Relaxed structures from a DFT study of Ru(CO) adsorbed on Al/Ru-terminated RuAl(110)

They can include metastable forms and reference structures, such as a clean host or a free molecule. Learned potentials proposed many of the starting structures, and made any amorphous part.

A slab (Al32CORu33), relaxed in rev-vdW-DF2 with the first 32 atoms held:
67
Lattice="10.3674 0 0 -3.4558 9.7744 0 0 0 22.5" pbc="T T F"
Ru 0.864 1.222 6
Al 3.456 1.222 6
Ru 6.048 1.222 6
Al 8.639 1.222 6
Al 0 3.665 6
Ru 2.592 3.665 6
Al 5.184 3.665 6
Ru 7.776 3.665 6
Ru -0.864 6.109 6
Al 1.728 6.109 6
Ru 4.32 6.109 6
Al 6.912 6.109 6
Al -1.728 8.553 6
Ru 0.864 8.553 6
Al 3.456 8.553 6
Ru 6.048 8.553 6
Al 0 0 8.116
Ru 2.592 0 8.116
Al 5.184 0 8.116
Ru 7.776 0 8.116
Ru -0.864 2.444 8.116
Al 1.728 2.444 8.116
Ru 4.32 2.444 8.116
Al 6.912 2.444 8.116
Al -1.728 4.887 8.116
Ru 0.864 4.887 8.116
Al 3.456 4.887 8.116
Ru 6.048 4.887 8.116
Ru -2.592 7.331 8.116
Al 0 7.331 8.116
Ru 2.592 7.331 8.116
Al 5.184 7.331 8.116
Ru 0.843 1.2 10.177
Ru 6.032 1.221 10.216
Al 8.62 1.221 10.219
Al 0 3.683 10.214
Ru 2.598 3.662 10.248
Al 5.197 3.673 10.207
Ru 7.784 3.671 10.204
Ru -0.86 6.117 10.205
Al 1.724 6.095 10.236
Ru 4.322 6.118 10.199
Al 6.918 6.116 10.222
Ru 0.87 8.547 10.222
Al -1.719 8.553 10.188
Al 3.464 8.555 10.216
Ru 6.052 8.558 10.204
Al 3.455 1.208 10.252
Al 1.576 2.322 12.2
Al 10.334 0.029 12.34
Al 6.877 2.411 12.335
Ru 9.43 2.498 12.29
Ru 6.124 4.865 12.298
Al -1.685 4.962 12.348
Al 3.602 4.959 12.344
Al 0.046 7.264 12.348
Ru 2.609 7.34 12.305
Al 5.239 7.319 12.335
Ru -2.533 7.41 12.29
Al 1.763 9.751 12.309
Ru 4.33 9.754 12.314
Ru 4.294 2.429 12.406
Ru 0.946 4.8 12.443
Ru -0.845 9.76 12.449
C 3.055 1.477 13.745
Ru 2.435 3.645 14.021
O 2.918 1.714 14.966

A slab (Al32CORu33), relaxed in rev-vdW-DF2 with the first 32 atoms held:
67
Lattice="10.3674 0 0 -3.4558 9.7744 0 0 0 22.5" pbc="T T F"
Ru 0.864 1.222 6
Al 3.456 1.222 6
Ru 6.048 1.222 6
Al 8.639 1.222 6
Al 0 3.665 6
Ru 2.592 3.665 6
Al 5.184 3.665 6
Ru 7.776 3.665 6
Ru -0.864 6.109 6
Al 1.728 6.109 6
Ru 4.32 6.109 6
Al 6.912 6.109 6
Al -1.728 8.553 6
Ru 0.864 8.553 6
Al 3.456 8.553 6
Ru 6.048 8.553 6
Al 0 0 8.116
Ru 2.592 0 8.116
Al 5.184 0 8.116
Ru 7.776 0 8.116
Ru -0.864 2.444 8.116
Al 1.728 2.444 8.116
Ru 4.32 2.444 8.116
Al 6.912 2.444 8.116
Al -1.728 4.887 8.116
Ru 0.864 4.887 8.116
Al 3.456 4.887 8.116
Ru 6.048 4.887 8.116
Ru -2.592 7.331 8.116
Al 0 7.331 8.116
Ru 2.592 7.331 8.116
Al 5.184 7.331 8.116
Ru 0.873 1.216 10.234
Al 3.449 1.218 10.229
Ru 6.048 1.24 10.195
Al 8.647 1.209 10.216
Al 0.014 3.663 10.216
Ru 2.605 3.668 10.218
Al 5.194 3.681 10.199
Ru 7.785 3.658 10.203
Ru -0.881 6.103 10.195
Al 1.724 6.116 10.219
Ru 4.314 6.113 10.198
Al 6.901 6.094 10.199
Ru 6.049 8.54 10.218
Al -1.727 8.561 10.229
Ru 0.858 8.557 10.237
Al 3.447 8.554 10.219
Al 5.205 0.166 12.307
Al 6.92 2.447 12.33
Ru 9.483 2.458 12.302
Ru 4.307 2.555 12.282
Ru 0.883 4.882 12.302
Ru 6.053 4.883 12.305
Al 8.639 4.878 12.33
Al 3.447 4.971 12.336
Al -0.15 7.255 12.306
Al 5.102 7.311 12.336
Ru 7.666 7.306 12.282
Ru 4.331 9.759 12.302
Al -0.001 0.012 12.357
Al 1.716 2.441 12.358
Ru 2.492 7.401 12.402
Ru 2.58 0.009 12.511
Ru 1.024 8.439 14.054
C -0.745 9.697 14.41
O -0.839 9.765 15.588

A slab (Al32CORu33), relaxed in rev-vdW-DF2 with the first 32 atoms held:
67
Lattice="10.3674 0 0 -3.4558 9.7744 0 0 0 22.5" pbc="T T F"
Ru 0.864 1.222 6
Al 3.456 1.222 6
Ru 6.048 1.222 6
Al 8.639 1.222 6
Al 0 3.665 6
Ru 2.592 3.665 6
Al 5.184 3.665 6
Ru 7.776 3.665 6
Ru -0.864 6.109 6
Al 1.728 6.109 6
Ru 4.32 6.109 6
Al 6.912 6.109 6
Al -1.728 8.553 6
Ru 0.864 8.553 6
Al 3.456 8.553 6
Ru 6.048 8.553 6
Al 0 0 8.116
Ru 2.592 0 8.116
Al 5.184 0 8.116
Ru 7.776 0 8.116
Ru -0.864 2.444 8.116
Al 1.728 2.444 8.116
Ru 4.32 2.444 8.116
Al 6.912 2.444 8.116
Al -1.728 4.887 8.116
Ru 0.864 4.887 8.116
Al 3.456 4.887 8.116
Ru 6.048 4.887 8.116
Ru -2.592 7.331 8.116
Al 0 7.331 8.116
Ru 2.592 7.331 8.116
Al 5.184 7.331 8.116
Ru 0.873 1.212 10.236
Ru 6.051 1.228 10.219
Al 8.646 1.234 10.21
Al 5.175 3.647 10.229
Al -0.015 3.66 10.216
Ru 2.604 3.683 10.179
Ru 7.761 3.671 10.216
Ru -0.859 6.098 10.213
Al 1.732 6.127 10.206
Ru 4.331 6.103 10.211
Al 6.919 6.116 10.209
Al -1.741 8.529 10.206
Al 3.445 8.546 10.208
Ru 0.843 8.565 10.216
Ru 6.036 8.55 10.2
Al 3.469 1.231 10.255
Al 1.744 2.607 12.214
Ru 7.774 0.016 12.285
Al 8.642 4.823 12.339
Al 3.463 4.881 12.333
Ru 6.046 4.885 12.287
Ru 0.84 4.955 12.288
Ru -2.555 7.265 12.315
Ru 2.609 7.316 12.309
Al 5.191 7.327 12.338
Al 0.007 7.38 12.343
Al 6.895 9.617 12.344
Al 1.754 9.741 12.307
Ru 2.589 0.025 12.403
Ru -0.798 2.381 12.385
Ru 4.339 2.417 12.423
Al 6.937 2.453 12.351
C 2.76 1.394 13.877
Ru 0.792 1.35 14.081
O 3.675 1.911 14.547

A slab (Al32CORu33), relaxed in rev-vdW-DF2 with the first 32 atoms held:
67
Lattice="10.3674 0 0 -3.4558 9.7744 0 0 0 22.5" pbc="T T F"
Ru 0.864 1.222 6
Al 3.456 1.222 6
Ru 6.048 1.222 6
Al 8.639 1.222 6
Al 0 3.665 6
Ru 2.592 3.665 6
Al 5.184 3.665 6
Ru 7.776 3.665 6
Ru -0.864 6.109 6
Al 1.728 6.109 6
Ru 4.32 6.109 6
Al 6.912 6.109 6
Al -1.728 8.553 6
Ru 0.864 8.553 6
Al 3.456 8.553 6
Ru 6.048 8.553 6
Al 0 0 8.116
Ru 2.592 0 8.116
Al 5.184 0 8.116
Ru 7.776 0 8.116
Ru -0.864 2.444 8.116
Al 1.728 2.444 8.116
Ru 4.32 2.444 8.116
Al 6.912 2.444 8.116
Al -1.728 4.887 8.116
Ru 0.864 4.887 8.116
Al 3.456 4.887 8.116
Ru 6.048 4.887 8.116
Ru -2.592 7.331 8.116
Al 0 7.331 8.116
Ru 2.592 7.331 8.116
Al 5.184 7.331 8.116
Al 5.233 3.736 10.13
Al -1.767 8.496 10.106
Al 3.44 1.2 10.191
Al 8.633 1.221 10.221
Al 0.021 3.656 10.196
Ru 7.799 3.666 10.207
Ru -0.857 6.094 10.209
Al 1.729 6.103 10.22
Ru 4.313 6.131 10.207
Al 6.914 6.112 10.225
Al 3.44 8.569 10.196
Ru 6.031 8.554 10.209
Ru 0.884 1.198 10.275
Ru 6.012 1.247 10.272
Ru 2.627 3.642 10.27
Ru 0.835 8.565 10.274
Ru 4.413 2.569 12.223
Ru -0.859 2.506 12.3
Ru 0.843 4.845 12.308
Ru 6.042 4.881 12.313
Ru -2.545 7.397 12.312
Ru 2.648 7.354 12.3
Ru -1.011 9.565 12.303
Ru 4.286 9.741 12.309
Al 10.247 0.048 12.36
Al 1.711 2.446 12.429
Al 6.985 2.444 12.361
Al 8.608 4.939 12.353
Al 3.432 4.953 12.359
Al 0.084 7.233 12.357
Al 5.243 7.32 12.354
Al 1.733 9.757 12.434
Ru 3.382 1.129 13.925
C 2.875 0.423 15.649
O -0.897 9.76 16.671

A slab (Al32CORu33), relaxed in rev-vdW-DF2 with the first 32 atoms held:
67
Lattice="10.3674 0 0 -3.4558 9.7744 0 0 0 22.5" pbc="T T F"
Ru 0.864 1.222 6
Al 3.456 1.222 6
Ru 6.048 1.222 6
Al 8.639 1.222 6
Al 0 3.665 6
Ru 2.592 3.665 6
Al 5.184 3.665 6
Ru 7.776 3.665 6
Ru -0.864 6.109 6
Al 1.728 6.109 6
Ru 4.32 6.109 6
Al 6.912 6.109 6
Al -1.728 8.553 6
Ru 0.864 8.553 6
Al 3.456 8.553 6
Ru 6.048 8.553 6
Al 0 0 8.116
Ru 2.592 0 8.116
Al 5.184 0 8.116
Ru 7.776 0 8.116
Ru -0.864 2.444 8.116
Al 1.728 2.444 8.116
Ru 4.32 2.444 8.116
Al 6.912 2.444 8.116
Al -1.728 4.887 8.116
Ru 0.864 4.887 8.116
Al 3.456 4.887 8.116
Ru 6.048 4.887 8.116
Ru -2.592 7.331 8.116
Al 0 7.331 8.116
Ru 2.592 7.331 8.116
Al 5.184 7.331 8.116
Al -0.045 3.597 10.117
Al 3.496 8.607 10.114
Ru 0.879 1.199 10.21
Al 3.463 1.23 10.221
Ru 6.048 1.236 10.205
Al 8.648 1.226 10.231
Al 5.165 3.667 10.194
Ru 7.752 3.671 10.209
Al 1.732 6.119 10.169
Al 6.911 6.112 10.227
Al -1.714 8.541 10.205
Ru 6.067 8.55 10.221
Ru 2.56 3.689 10.268
Ru -0.832 6.084 10.288
Ru 4.293 6.124 10.277
Ru 0.889 8.539 10.275
Ru 2.564 0.005 12.295
Ru -0.817 2.501 12.31
Ru 4.366 2.474 12.309
Ru 0.767 4.763 12.257
Ru 6.02 4.809 12.293
Ru 2.698 7.47 12.277
Ru 4.271 9.721 12.295
Al 10.31 0.032 12.37
Al 5.127 0.071 12.356
Al 1.784 2.39 12.356
Al 6.98 2.398 12.359
Al 3.48 4.865 12.434
Al 8.549 4.915 12.364
Al 5.269 7.29 12.361
Al -0.042 7.361 12.441
Ru -2.586 7.379 12.464
Ru 1.729 6.106 13.901
C -2.457 7.303 14.335
O -2.388 7.259 15.495
